When P substituting for Si (site 4 of 4) in GeSi7 [P-4m2] (under -3% of biaxial strain in the (001) plane, 1 in 28) is calculated with PBEsol, the substitution energy is 0.05 eV.

We ran PBE on substitutional aluminum on the cadmium site (Al_Cd) in defect chalcopyrite CdGa2Se4 (1-in-5 replacement) and found that its substitution energy is 0.49 eV.

We ran optB88-vdW on substitutional magnesium on the nickel site (Mg_Ni) (4-fold site) in tetragonal Ni3S4 [I4_1/amd] (1-in-12 replacement) (remark: doubtful: it includes the strain energy of another functional's geometry) and found that its substitution energy is -0.91 eV.

When substitutional germanium on the phosphorus site (Ge_P) in orthorhombic BP [Imm2] (-1.2% (110) epitaxial strain, dopant fraction 1/16) is calculated with PBEsol (remark: doubtful), the substitution energy is 2.02 eV.

We ran PET-OMat-S (machine-learned potential) on substitutional hafnium on the scandium site (Hf_Sc) in trigonal YSc2N3 [P-3m1] (1-in-8 replacement) and found that its substitution energy is -0.65 eV.

When P substituting for C in C [Fd-3m] (1 in 32) is calculated with r2SCAN+D3(BJ) (remark: doubtful: it includes the strain energy of another functional's geometry), the substitution energy is 6.18 eV.

We ran PET-MAD-S 1.6 (machine-learned potential) on substitutional phosphorus on the carbon site (P_C) in rhombohedral Si2CGe [R3m] (1-in-7 replacement) and found that its substitution energy is -0.97 eV.

When In substituting for Si (site 5 of 5) in PbGeSi14 [P-42m] (1 in 28) is calculated with optB88-vdW (remark: doubtful: it includes the strain energy of another functional's geometry), the substitution energy is 0.73 eV.

We ran r2SCAN+D3(BJ)-ATM on Al substituting for Zn (site 1 of 2) in MgZnTe2 [R3m] (1 in 8) (remark: doubtful: it includes the strain energy of another functional's geometry) and found that its substitution energy is 1.37 eV.

We ran PBE+D3(BJ) on In substituting for Hf in HfSe2 [P-3m1] (under -1.5% of biaxial strain in the (0001) plane, 1 in 9) and found that its substitution energy is 3.59 eV.

When substitutional iodine on the selenium site (I_Se) in monoclinic Sn4S5Se2Te [Cm] (1-in-4 replacement) is calculated with LDA, the substitution energy is -0.51 eV.

When substitutional gallium on the indium site (Ga_In) in orthorhombic YScInN3 [Imm2] (1-in-5 replacement) is calculated with PBE, the substitution energy is -0.19 eV.

We ran MACE-MPA-0 (machine-learned potential) on substitutional silicon on the aluminum site (Si_Al) in cubic RhAl2 [Fm-3m] (1-in-16 replacement) and found that its substitution energy is 0.05 eV.

We ran SevenNet-0 (machine-learned potential) on F substituting for O (4-fold site) in monoclinic HfO2 [P21/c] (1 in 16) and found that its substitution energy is 1.37 eV.

We ran PBEsol on substitutional zinc on the copper site (Zn_Cu) in 3R-CuAlO2 (1-in-7 replacement) and found that its substitution energy is 0.63 eV.

When substitutional magnesium on the silicon site (Mg_Si) (site 7 of 8) in monoclinic Si4GeC [Pm] (1-in-24 replacement) is calculated with PBEsol (remark: doubtful), the substitution energy is -0.23 eV.

We ran PBE on substitutional hydrogen on the oxygen site (H_O) in scheelite-type CaSeO4 (1-in-16 replacement) (remark: doubtful: it includes the strain energy of another functional's geometry) and found that its substitution energy is 2.63 eV.

We ran SevenNet-0 (machine-learned potential) on Al substituting for Co in CoNiGe2Si2 [R3m] (1 in 4) and found that its substitution energy is 1.70 eV.

We ran MACE-MPA-0 (machine-learned potential) on substitutional nitrogen on the oxygen site (N_O) (next to 1 Ti and 2 Zr) in orthorhombic ordered Zr0.5Ti0.5O2 [Pmc2_1] (1-in-16 replacement) (remark: doubtful) and found that its substitution energy is 4.59 eV.

When substitutional sulfur on the nitrogen site (S_N) in trigonal CrMo3C2N2 [P-3m1] (1-in-8 replacement) is calculated with BLYP (remark: doubtful: it includes the strain energy of another functional's geometry), the substitution energy is 1.75 eV.

When substitutional mercury on the gallium site (Hg_Ga) in orthorhombic CuGaSSe [I2_12_12_1] (1-in-8 replacement) is calculated with PBE, the substitution energy is 1.48 eV.

We ran rev-vdW-DF2 on substitutional indium on the molybdenum site (In_Mo) in hexagonal NbMoSe4 [P-6m2] (1-in-4 replacement) and found that its substitution energy is 3.91 eV.

When Br substituting for Se (next to 1 Pt and 2 Sn) in SnPtS2Se2 [Pm] (1 in 8) is calculated with PET-OMat-S+D3(BJ) (machine-learned potential), the substitution energy is -0.34 eV.

When substitutional indium on the lithium site (In_Li) in trigonal LiCaP [P31m] (1-in-9 replacement) is calculated with SevenNet-l3i5 (machine-learned potential), the substitution energy is 1.17 eV.

When substitutional barium on the yttrium site (Ba_Y) in rock-salt YP (1-in-16 replacement) is calculated with r2SCAN+SOC (remark: doubtful: it includes the strain energy of another functional's geometry), the substitution energy is 3.01 eV.

When substitutional magnesium on the aluminum site (Mg_Al) in rhombohedral LiAlS2 [R3m] (1-in-7 replacement) is calculated with PBEsol, the substitution energy is 0.25 eV.

We ran SevenNet-0 (machine-learned potential) on Zn substituting for Ag in Li2AgP [P63/mmc] (1 in 6) and found that its substitution energy is -0.17 eV.

We ran PBEsol on substitutional gallium on the germanium site (Ga_Ge) in Cr3Si-type V3Ge (1-in-8 replacement) and found that its substitution energy is 0.78 eV.

We ran PBEsol on substitutional zirconium on the scandium site (Zr_Sc) in rhombohedral ScBiO3 [R3c] (1-in-6 replacement) and found that its substitution energy is 1.34 eV.

We ran LDA on substitutional bismuth on the selenium site (Bi_Se) in monoclinic ordered ReS1.5Se0.5 [Pm] (1-in-4 replacement) (remark: doubtful: it includes the strain energy of another functional's geometry) and found that its substitution energy is 0.76 eV.

When substitutional fluorine on the nitrogen site (F_N) (next to 6 Zr) in triclinic Hf3Zr4N7 [P-1] (1-in-14 replacement) is calculated with r²SCAN, the substitution energy is 0.52 eV.

When substitutional aluminum on the germanium site (Al_Ge) (site 2 of 9) in triclinic ordered Si0.75Ge2.25N4 [P1] (1-in-9 replacement) is calculated with SevenNet-l3i5 (machine-learned potential), the substitution energy is -1.29 eV.